| compound | space group | theory | film k at 365 nm | optical constant n of the film at a wavelength of 365 nm |
|---|---|---|---|---|
| monoclinic Ti₃CO₃ | P2₁/m, #11 | r2SCAN, with independent particles | 0.86 | 2.33 |